First-principles data

PET-OMat-S+D3(BJ) (machine-learned potential) gives the cadmium chloride CdCl$_{2}$ (R-3m) (ε$_{biax}$ = +1.5% in the (0001) plane, all other strains zero) a lowest zone-center optical phonon frequency (negative if imaginary) of 121.7 cm-1.

revPBE+D3 gives Hg2 Mg1 Se1 Te2 (P3m1) an elastic stiffness coefficient c$_{44}$ of 8.72 GPa, a VRH Poisson's ratio of 0.406, a v$_{L}$ (polycrystal) of 2.970 km/s, a transverse acoustic velocity v$_{T}$ in polycrystalline form of 1.183 km/s and a Debye temperature (elastic) of 125.3 K.

PET-OMat-S (machine-learned potential) gives an isolated sheet of hafnium zirconium tantalum selenide Hf$_{2}$ZrTaSe$_{8}$ (uniaxial strain of -1% in the sheet plane, transverse to the shortest primitive vector) an elastic strain energy of 0.785 meV atom⁻¹ and a uniaxial stress as force per unit width (positive for tension) of -0.653 N/m.

HSE06@PBE predicts that cubic perovskite RbGeI$_{3}$ (pressurized to 1 GPa) has a calculated lowest direct bandgap of 0.941 eV.